Simulation summary

According to rev-vdW-DF2, Bi4Te4SeS (space group P2/m) (uniaxial strain ∥ [010]: -1.5%) has an energy relative to the unstrained cell of 1.288 meV/atom and a uniaxial stress, positive in tension of -0.840 GPa.

At the r²SCAN level, BaLa2O4 (space group Cmcm) (+1.5% uniaxial strain along [100]) shows an energy relative to the unstrained cell of 1.913 meV/atom and a uniaxial stress, positive in tension of 2.384 GPa.

According to PET-MAD-S 1.6 (machine-learned potential), Cr5B3 (space group I4/mcm) (+1.5% (001) biaxial strain, out-of-plane dimension fixed) has an energy relative to the unstrained cell of 7.205 meV/atom and a mean in-plane stress, positive in tension of 8.274 GPa.

According to BEEF-vdW, C10H4Cl5NO2S (space group P-1) (uniaxial strain ∥ [001]: -3%) has an energy relative to the unstrained cell of 0.464 meV/atom and a uniaxial stress, positive in tension of -0.235 GPa.

At the GGA-PBEsol level, post-perovskite MgGeO3 (+1% (001) biaxial strain, out-of-plane dimension fixed) shows an energy relative to the unstrained cell of 2.328 meV/atom and a mean in-plane stress, positive in tension of 4.324 GPa.

According to r2SCAN+rVV10, Ti2ZrSe5Te (space group P3m1) (+3% (0001) biaxial strain, out-of-plane dimension fixed) has an energy relative to the unstrained cell of 16.45 meV/atom and a mean in-plane stress, positive in tension of 3.638 GPa.

According to PET-OMAD-S (machine-learned potential), Pt3Cu4 (space group R3m) (biaxially strained by +1.5% in the (10-10) plane) has an energy relative to the unstrained cell of 5.858 meV/atom and a mean in-plane stress, positive in tension of 4.632 GPa.

At the r²SCAN level, Ge6Se5Te (space group C2/m) (uniaxial strain ∥ [100]: +3%) (remark: doubtful: the cells may differ in a second way, such as a distortion that only some of them made, so their differences needn't come from the stated change) shows an energy relative to the unstrained cell of 4.537 meV/atom and a uniaxial stress, positive in tension of 1.159 GPa.

At the PET-OMat-S (machine-learned potential) level, MnAu6Ag2 (space group C2/m) (biaxially strained by -2.4% in the (100) plane) shows an energy relative to the unstrained cell of 7.962 meV/atom and a mean in-plane stress, positive in tension of -2.920 GPa.

At the GFN1-xTB (tight binding) level, Pt8Sn (space group I4/mmm) (biaxially strained by +1.6% in the (110) plane) shows an energy relative to the unstrained cell of 1.468 meV/atom and a mean in-plane stress, positive in tension of 0.767 GPa.

At the PET-OMat-S (machine-learned potential) level, CrSi (space group P213) (-1.5% biaxial strain in the (110) plane) shows an energy relative to the unstrained cell of 6.528 meV/atom and a mean in-plane stress, positive in tension of -5.894 GPa.

At the r²SCAN level, In7GaP2As6 (space group Pmm2) (+2% (001) biaxial strain, out-of-plane dimension fixed) shows an energy relative to the unstrained cell of 8.699 meV/atom and a mean in-plane stress, positive in tension of 2.507 GPa.

According to Stillinger-Weber (force field), Hg3Zn5S6Te2 (space group P3m1) (+1% uniaxial strain along [0001]) has an energy relative to the unstrained cell of 0.656 meV/atom and a uniaxial stress, positive in tension of 0.869 GPa.

According to PET-OMat-S (machine-learned potential), Nb4VRh5 (space group P4/mmm) (+1.5% (001) biaxial strain, out-of-plane dimension fixed) has an energy relative to the unstrained cell of 9.069 meV/atom and a mean in-plane stress, positive in tension of 6.042 GPa.

At the MACE-MPA-0 (machine-learned potential) level, IrRu7 (space group Fm-3m) (+1.5% shear, axes [110] and [001]) shows an energy relative to the unstrained cell of 2.798 meV/atom and a shear stress of 4.241 GPa.

At the PET-OMat-S (machine-learned potential) level, TiCo2Al2 (space group R3m) (-1% uniaxial strain along [0001]) shows an energy relative to the unstrained cell of 0.753 meV/atom and a uniaxial stress, positive in tension of -1.800 GPa.